DFT results

formula  case  method  remark  log10(R_W(110)/R_Ta2O5) for uptake at 150 °C
clean W(110) vs. amorphous Ta2O5 with 4.7 OH/nm²  initial uptake of tetrakis(dimethylamido)hafnium after the inhibitor trimethoxy(propyl)silane (100 Pa; a full layer wherever it stays), precursor at 10 Pa  transition-state theory on r2SCAN+rVV10 (no better than guessing on published processes)  this method missed its lab check on sticking probabilities; first steps on ideal surfaces, not a film's selectivity; one patch of a glass that a learned potential made; the slab has a lower form; this approach missed its lab check on selectivity; uptake on Ta2O5 may be too high  -15.6